Computed values

K2MnNp2Se6 (C2/m) was studied in HSE06, where its calculated smallest direct gap equals 1.90 eV.
CrCm2SbO7 (Imma) was studied in r2SCAN+U, where its atomic volume equals 12.7 Å3/atom.